Computed values

| Formula | Space group | Method | Remark | Energy of formation [eV per atom] |
|---|---|---|---|---|
| Li<sub>2</sub>Mn<sub>3</sub>TeO<sub>8</sub> | P6<sub>3</sub>mc, no. 186 | PBE+U | - | -2.01 |
| HfW<sub>2</sub>CrN<sub>2</sub> | P4mm, no. 99 | GGA-PBE | doubtful: it includes the strain energy of another functional's geometry | -0.56 |